Computed values

When the reaction TiI4 → TiI3* + I* at a full inhibitor layer of butanethiol (bound by BuSH → C4H9S* + ½ H2; 5.7 per nm²) on clean (0001) surface of ruthenium (1.57 nm² cell) is calculated with r2SCAN+rVV10 (remark: not checked against measurements; its electronic state is in doubt; the inhibitors move aside, over an unknown barrier; the top may be a constrained point on the way into the layer), the saddle-point energy relative to the isolated reactants is 2.91 eV.
We ran transition-state theory on optB88-vdW//r2SCAN+rVV10 on the reaction C12H28NSi* → CH2* + C11H26NSi* at a full inhibitor layer of (dimethylamino)dimethyl(octyl)silane (bound by SiMe2(nOct)(NMe2) → SiC12H28N* + ½ H2; 1.3 per nm²) on bare Cu(111) (1.48 nm² cell) (remark: r2SCAN+rVV10 missed its lab check on layers' densities and losses; counts from a higher form of the layer; faster ways of decomposing weren't searched; no saddle was found; the product can fall back, so it assumes a further step that takes 1 s; the products may lie far above their lowest places; with estimated vibrations) and found that its lg(r<sub>net</sub> / s⁻¹) per site, competing pathways excluded, T = 150 °C is -19.0, its lg(r<sub>net</sub> / s⁻¹) per site, competing pathways excluded, T = 250 °C is -15.4, its lg(r<sub>net</sub> / s⁻¹) per site, competing pathways excluded, T = 350 °C is -12.9 and its lg(r<sub>net</sub> / s⁻¹) per site, competing pathways excluded, T = 450 °C is -11.1.
We ran transition-state theory on ωB97M-V//r2SCAN+rVV10 on the reaction O-H* + Hf(NMe2)4 → O-Hf(NMe2)3* + HNMe2 (Hf(NMe2)4 = tetrakis(dimethylamido)hafnium) at a full inhibitor layer of (dimethylamino)dimethyl(3,3,3-trifluoropropyl)silane (bound by SiMe2(C2H4CF3)(NMe2) + H* → SiC5H10F3* + C2H7N; 1.7 per nm²) on amorphous HfO2 with 6.7 OH per nm² (1.19 nm² cell, gas at 10 Pa) (remark: not checked against measurements; a surface atom is drawn up, over an unknown barrier; from a constrained structure, not a true saddle; one patch of a glass that a learned potential made; the top may be a constrained point on the way into the layer; with estimated vibrations) and found that its Arrhenius activation energy E<sub>a</sub> with the adsorbed state as initial state, T = 250 °C is 1.09 eV, its decadic logarithm of the rate coefficient in s⁻¹ for reaction out of the adsorbed state at 250 °C is -1.2, its decadic logarithm of the reverse reaction rate constant, k in s⁻¹, at 250 °C is 5.2 and its log10 of the reaction probability at 250 °C is -12.7.
We ran RPBE//r2SCAN+rVV10 on the reaction C3H7Cl2Si* + H2 → C3H8Cl2Si + H* at a full inhibitor layer of trichloro(propyl)silane (bound by Si(nPr)Cl3 → SiC3H7Cl2* + Cl*; 1.7 per nm²) on bare TiN(100) (1.78 nm² cell) (remark: r2SCAN+rVV10 missed its lab check on layers' densities and losses) and found that its ΔE‡ (from the adsorbed state) is 1.29 eV, its saddle-point energy relative to the isolated reactants is 1.31 eV, its reaction energy before product desorption, relative to the separated reactants is 0.78 eV, its ΔE<sub>r</sub> for non-interacting reactants going to non-interacting products is 0.57 eV and its desorption energy of the gaseous by-product is -0.21 eV.
When H2O adsorbed on a full inhibitor layer of butyltrihydroxysilane (bound by Si(nBu)(OH)3 + H* → SiC4H11O2* + H2O; 2.8 per nm²) on a-SiO<sub>2</sub> slab with 4.1 surface OH per nm² (1.45 nm² cell) is calculated with r2SCAN+rVV10 (remark: this method missed its lab check on layers' densities and losses; one patch of a glass that a learned potential made; the slab has a lower form), the ΔE<sub>ads</sub> for the molecularly adsorbed state (negative = stable) is -0.82 eV.
We ran transition-state theory on optB88-vdW//r2SCAN+rVV10 on the reaction Ru(EtCp)2 → C14H17Ru* + H* (by C-H scission; Ru(EtCp)2 = bis(ethylcyclopentadienyl)ruthenium) at a full inhibitor layer of aniline (bound by aniline → C6H6N* + ½ H2; 2.7 per nm²), less one molecule per cell, on clean (110) surface of tungsten (1.48 nm² cell, gas at 10 Pa) (remark: not checked against measurements; a higher saddle may lie on the way; a spectator ligand has slipped on or left its metal; an unconfirmed saddle; assumes that the H is carried off; with estimated vibrations) and found that its lg(r<sub>net</sub> / s⁻¹) per site, competing pathways excluded, T = 150 °C is 4.0, its lg(r<sub>net</sub> / s⁻¹) per site, competing pathways excluded, T = 250 °C is 3.2 and its lg(r<sub>net</sub> / s⁻¹) per site, competing pathways excluded, T = 350 °C is 2.4.